Computed values

1. clean rutile GeO2(110) surface after O → 2 F exchange at 5.6 O sites per nm², lateral cell area of 1.07 nm²: r2SCAN+rVV10 (remark: from a provisional projection; sensitive to the slab's thickness) mean ICOHP for F-Ge pairs where the added F binds to 2 Ge -4.56 eV, ⟨ICOBI⟩(F–Ge), added F, CN_Ge = 2 0.38